DFT results

r2SCAN+SOC predicts that RhPd₃ in Pm3̄m, cubic has a density of states within about 0.4 eV of the Fermi level of 1.582 states/eV per atom. PBEsol gives a neutral La-on-Ni antisite defect (site 3 of 3) in La₂Ni₄GaSi₃ in P4̄m2, tetragonal (30-atom supercell) a density of states within about 0.4 eV of the Fermi level of 0.627 states/eV per atom. LDA predicts that a Pd-for-Cu substitution in RuCu₃Al₈ in Pm3̄m, cubic (sublattice concentration 1/6) has a density of states within about 0.4 eV of the Fermi level of 0.419 states/eV per atom. MS-B86bl gives neutral O in an interstitial position in Ta₂Pd₉Te in P4/mmm, tetragonal (24-atom supercell) a density of states within about 0.4 eV of the Fermi level of 0.429 states/eV per atom. HSE06 predicts that a neutral Ti-on-Sb antisite (next to 10 Ti) in Ti10PdSb5 in C2 (32-atom cell) has a density of states within about 0.4 eV of the Fermi level of 0.596 states/eV per atom. r2SCAN+SOC gives a Pb-for-Si substitution in Mn5Si3-type Zr₅Si₃ (16.7% Pb doping) a density of states within about 0.4 eV of the Fermi level of 0.513 states/eV per atom. mBEEF gives Ba₂AgZn₃ in Fmmm, orthorhombic a density of states within about 0.4 eV of the Fermi level of 0.712 states/eV per atom. vdW-DF3-opt2 predicts that Au₃CuIn in P2₁/c, monoclinic has a density of states within about 0.4 eV of the Fermi level of 0.276 states/eV per atom. HSEsol predicts that a neutral vacancy on the Co sublattice in TiCo₂Al₃ in P4/mmm, tetragonal (24-atom supercell) has a density of states within about 0.4 eV of the Fermi level of 0.353 states/eV per atom. r2SCAN+D3(BJ)+SOC gives a neutral vacancy on the Si sublattice in YIrSi in Pnma, orthorhombic (24-atom supercell) a density of states within about 0.4 eV of the Fermi level of 0.452 states/eV per atom. r2SCAN gives β-W-type Nb₃In a density of states within about 0.4 eV of the Fermi level of 1.266 states/eV per atom. PBEsol predicts that neutral H in an interstitial position in Pd₂InO₄ in I4₁/a, tetragonal (28-atom supercell) has a density of states within about 0.4 eV of the Fermi level of 0.220 states/eV per atom. r2SCAN gives a S-for-Te substitution in Sc₇Te in Cmcm, orthorhombic (sublattice concentration 1/4) a density of states within about 0.4 eV of the Fermi level of 1.205 states/eV per atom. rev-vdW-DF2 predicts that Y2RhAl8 in P4/mmm has a density of states within about 0.4 eV of the Fermi level of 0.311 states/eV per atom. PBEsol predicts that Ir substituting for Zn in Ti2ZnN in P63/mmc (1 in 8) has a density of states within about 0.4 eV of the Fermi level of 0.592 states/eV per atom. r2SCAN predicts that WNiGe in Pnma has a density of states within about 0.4 eV of the Fermi level of 0.432 states/eV per atom. HSE12 predicts that a Se-for-O substitution in Sc₆Al₂O in Fm3̄m, cubic (sublattice concentration 1/4) has a density of states within about 0.4 eV of the Fermi level of 0.723 states/eV per atom. r2SCAN+rVV10 gives TaNb₂W₈ in C2/m, monoclinic a density of states within about 0.4 eV of the Fermi level of 0.409 states/eV per atom. HISS gives an In-for-Al substitution in V₂Rh₉Al in P4/mmm, tetragonal (sublattice concentration 1/4) a density of states within about 0.4 eV of the Fermi level of 0.449 states/eV per atom. HSE06 gives Pd2NiAu in P4/mmm a density of states within about 0.4 eV of the Fermi level of 0.361 states/eV per atom, a spin polarisation near the Fermi level of -39.35 % and a largest spin moment on one atom of 1.420 μB. vdW-DF2 gives a Ga-for-Sn substitution in Pd₂AuSn in P4/mmm, tetragonal (sublattice concentration 1/8) a density of states within about 0.4 eV of the Fermi level of 0.489 states/eV per atom. mBEEF predicts that a neutral vacancy on the Sr sublattice (site 2 of 3) in Sr₇Au₃ in P6₃mc, hexagonal (40-atom supercell) has a density of states within about 0.4 eV of the Fermi level of 0.761 states/eV per atom. r2SCAN predicts that Ti₃Nb₃Ge₄ in Amm2, orthorhombic has a density of states within about 0.4 eV of the Fermi level of 0.410 states/eV per atom. HSE06 gives Ca₂IrO₄ in Cmmm, orthorhombic a density of states within about 0.4 eV of the Fermi level of 0.279 states/eV per atom.